First-principles data

r2SCAN+rVV10 shifted to the HSE06 gap predicts that Na₂TiSnCl₈ in #10 has a refractive index at long wavelengths of 2.48, an electronic permittivity of 6.14, a birefringence at long wavelengths of 1.323, a birefringence at 589 nm of 1.789, an onset of direct absorption at 1 per μm of 0.93 eV and a theoretical onset above band gap of 0.02 eV.

r2SCAN+rVV10 shifted to the HSE06 gap gives C₁₂H₈Cl₆O₂ in #2 a refractive index at long wavelengths of 1.74, an electronic permittivity of 3.04, a refractive index at 589 nm of 1.77, a birefringence at long wavelengths of 0.172, a birefringence at 589 nm of 0.193 and a Abbe number of 35.

r2SCAN shifted to the HSE06 gap gives Li₄OsTcO₆ in #5 a refractive index at long wavelengths of 2.45, an electronic permittivity of 6.02, a refractive index at 589 nm of 2.57, a birefringence at long wavelengths of 0.695, a birefringence at 589 nm of 1.069 and an onset of direct absorption at 1 per μm of 1.94 eV.

r2SCAN+U shifted to the HSE06 gap gives La2MnGaO6 in P21/c a refractive index at long wavelengths of 2.14, an electronic permittivity of 4.58, a refractive index at 589 nm of 2.21, a birefringence at long wavelengths of 0.124, a birefringence at 589 nm of 0.130 and an onset of direct absorption at 1 per μm of 2.96 eV.